At the rev-vdW-DF2 level, O loss from CO₂* to give CO* and O* on the Si-terminated (210) facet of HfSi (axis convention b < c < a) (remark: not checked against measurements) shows a ΔEr (each adsorbed species calculated separately) of -1.05 eV.

At the HSE06 ΔSCF on r²SCAN+rVV10 geometries level, a surface Si atom (bonded to O and 2 N, and to O of the adsorbate; 1.5 Å below the adsorbate-free surface's top heavy atom) beside reacted O2 (split into O (on N) and O (on Si)) on amorphous Si₂N₂O surface with NH₂, OH and NH densities of 1.7, 3.4 and 3.4 nm⁻², respectively (adsorbed at an areal density of 0.85/nm²) (remark: its lab check passed, but had no case like this; one small patch, and a learned potential made the glass; the surface is metastable, as it has a lower form; other products may be lower) shows a Si 2p3/2 core-level binding energy (CLBE, from the surface's pre-adsorption vacuum level, aligned to one measured peak) of 106.46 eV and a Si 2p3/2 binding energy shift relative to the substrate peak of -0.25 eV.

According to PBEsol ΔSCF on r²SCAN+rVV10 geometries, an N atom (bonded to 2 C and Zr, and to Ti of the surface; N-C 1.46 to 1.47 Å, N-Zr 2.33 Å, N-surface Ti 2.26 Å; one of 2 alike) of intact adsorbed ZrCp(NMe2)3 on bare TiN(100) (coverage 0.86 per nm²) (remark: not checked against measurements; the hole is probably overscreened in this small cell) has a core-level N 1s binding-energy shift (relative to N bonded to 2 C and Zr in gaseous ZrCp(NMe2)3, a mean over 3 such atoms, after adding the adsorbate-free surface's work function) of -1.02 eV.

According to PBE0-D3(BJ) on r²SCAN+rVV10 geometries, the reaction La-O + NH3 → La-NH2 + H-O of one molecule with one La-O bond in amorphous La2Si2O7 (at one 2.36 Å bond picked for a low transition state, with the attacked La bonded to 7 O, and the leaving O to 3 La at angles of 109° and 110° to the bond) (remark: the same calculation in r2SCAN+rVV10 missed its lab check on reaction energies; a learned potential made the glass; other bonds change too; the search is unsure in glasses with a metal; the attacked bond doesn't fully break) has a ΔE_rxn (vs. free molecule + empty glass, negative = favourable) of -0.46 eV.

At the (RPA+rSE)@PBEsol//r²SCAN+rVV10 level, the reaction H2O(g) → O(surface) + H2(g) on initially bare GaAs(110), after adsorbing 8.9 O per nm² (1.35 nm² cell) (remark: r2SCAN+rVV10 missed its lab check on metals; a rebuilt layer, which a real surface needn't reach) shows a mean energy of reaction for building up this coverage from zero of -0.41 eV.

At the r²SCAN level, a Zn atom (bonded to 3 O at 1.82 to 1.96 Å) in amorphous gallium-zinc oxide (1:5 Ga:Zn) (undefected host, quenched structure no. 7) (remark: such values missed their lab check; a learned potential made the glass) shows a zinc-67 quadrupolar coupling C_Q of 54.8 MHz and an asymmetry ηQ of the quadrupole coupling tensor of 0.63.

According to PBEsol + non-self-consistent spin-orbit coupling on rescaled r²SCAN geometries, a free-standing 1.87 nm thick (01-11) film of Ta2N in P-3m1 (24 atomic layers, both faces Ta-terminated and cut 0.18 Å above the next N layer) has a g(EF), electronic density of states per atom at the Fermi level of 0.559 states/(eV atom).

At the RPBE + harmonic transition-state theory on rescaled r²SCAN geometries and vibrations level, diffusion of interstitial nitrogen in elemental silver in #225 (in 1 bar NH₃ + 1 bar H₂, dilute limit assumed, compound phases excluded) (remark: the same calculation in r2SCAN missed its lab check on diffusivities) shows a log₁₀[Φ/(atoms m⁻¹ s⁻¹)] at 100 °C of -37.2, a log₁₀[Φ/(atoms m⁻¹ s⁻¹)] at 400 °C of -9.9 and a log₁₀[Φ/(atoms m⁻¹ s⁻¹)] at 800 °C of 3.0.

According to r²SCAN+rVV10//rev-vdW-DF2, the reaction Si2Cl6* → SiCl2SiCl3* + Cl* on Co/Si-terminated CoSi(100) precovered with 1.9 (Cp) per nm² (1.56 nm² cell) (remark: the same calculation in rev-vdW-DF2 missed its lab check on clean surfaces' barriers; the slab's lower magnetic state isn't used; the clean surface's value is doubtful; the clean surface's cell may differ in width) has a TS energy shift, covered minus clean surface, gas-referenced of -0.17 eV.

At the one-shot HSE06 on r²SCAN+rVV10 orbitals and geometries level, a free-standing ZrO₂ slab (parent phase: monoclinic P21/c, orientation: (1̄11), cation layers: 6) (bare, doped with 1 Nb for Zr and 1 N for O per 44 Å² cell, dopants in the middle layers) (remark: not checked against measurements; the k-mesh can miss a band edge) shows an ionization energy of the surface with the higher vacuum level of 7.48 eV, an ionization potential (IP) at the face with the lower vacuum level of 7.42 eV, an EEA on the high-vacuum-level side of the film of 2.89 eV, an E_vac − E_CBM on the side where the vacuum level is lower of 2.82 eV and a computed bandgap (counting any surface states) of 4.59 eV.

According to optB88-vdW//rev-vdW-DF2, Al(iPr-amd) adsorbed on Al-terminated Ni2Al3(10-11) (iPr-amd: N,N'-diisopropylacetamidinate) (remark: the same calculation in rev-vdW-DF2 missed its lab check) has an energy of formation from Al(s), CH₄(g), NH₃(g) and H₂(g) of 4.44 eV.

According to r²SCAN, interstitial C at the threading edge (a-type) dislocation in SiC in P63mc (4H polytype, Burgers vector 1/3⟨11-20⟩, line along [0001], glide plane (1-100), lowest core structure found, one defect per 10.1 Å of line) (remark: not checked against measurements) has a charge transition level ε(+1/0) at the dislocation core, relative to the bulk VBM of 0.76 eV, a (+2/+1) transition level above the bulk valence band maximum for the defect in bulk material of 0.62 eV, a (+1/0) transition level above the bulk valence band maximum for the defect in bulk material of 1.12 eV, a (0/-1) transition level above the bulk valence band maximum for the defect in bulk material of 2.22 eV and a (-1/-2) transition level above the bulk valence band maximum for the defect in bulk material of 2.35 eV.

According to RPBE, self-diffusion in bulk W (remark: the same calculation in r2SCAN missed its lab check) has an activation energy of diffusion, Ea, with any defect formation energy included of 4.88 eV.

At the harmonic transition-state theory on r²SCAN+rVV10//rev-vdW-DF2 level, the decomposition of surface-bound Ir(CH₂CHCH₂)₃ to surface-bound Ir(CH₂CHCH₂)₂(CH₂CCH₂) and H on Ir(111) with 5.6 coadsorbed CO per nm² (simulation cell of 1.61 nm² in the surface plane) (remark: the same calculation in rev-vdW-DF2 missed its lab check on clean surfaces' barriers; the barrier may be too low, as DFT didn't follow the whole path; any barrier to entering the layer is left out; may be too fast, as any rise to the separated fragments isn't counted) shows a log10 of the reactive sticking coefficient at 300 °C, neglecting site blocking by the layer of 0.0.

According to rev-vdW-DF2//r²SCAN+rVV10, the reaction O-GaEt2* + H2O2 → O-GaEt(OEt)* + H2O (oxidant's insertion; following O-H* + GaEt3 → O-GaEt2* + C2H6; the grafted Ga is bonded to one O and one OH of the surface) on hydroxylated β-Ga2O3(010), with 5.8 terminal OH and 5.8 bridging OH per nm² (1.37 nm² cell) (remark: not checked against measurements; a higher saddle may lie on the way; a lower path may exist; a structure isn't fully relaxed; the barrier may be largely the molecule's release from another site) has an activation energy from the adsorbed state of 1.06 eV, an ETS relative to separated reactants of 0.09 eV and an Ea,rev (from adsorbed products) of 4.73 eV.

At the HSE06 level, the complex formed by an indium atom occupying a gallium lattice site and a gallium-site vacancy in wurtzite gallium(III) nitride in #186 (N↑ − N↓ equivalent to 2 μB at q = +1 and 3 μB at q = 0) (remark: the same atoms are lower as another defect; may be a broken-symmetry spin state; the spin is unsure) shows a (+1/0) defect level above the top of the valence band of 0.67 eV and a (+1/0) defect level below the bottom of the conduction band of 2.54 eV.